Compound & System & Functional & Remark & Segregation energy from the film's middle (negative if favorable) [eV per Ti] \\
\hline
vacuum-separated ZrO2 (-111) slab containing 6 cation layers and constructed from the monoclinic structure (space group P21/c) & with 2 H2O taken up on each face, doped with 1 Ti for Zr per 44 Å² cell, dopants in the second cation layer & one-shot HSE06 on r2SCAN+rVV10 orbitals and geometries & the same calculation in r2SCAN+rVV10 missed its lab check & -0.004 \\
a free-standing (001) film of 6 cation layers cut from monoclinic (P21/c) Hf0.5Zr0.5O2 & Hf and Zr in alternate planes, 2×1 cell, bare, doped with 1 Ti for Hf per 53 Å² cell, dopants in the outermost cation layer at the face with the lower vacuum level before doping & LDA on r2SCAN+rVV10 geometries & the same calculation in r2SCAN+rVV10 missed its lab check; includes a lasting rearrangement of the host & -0.996 \\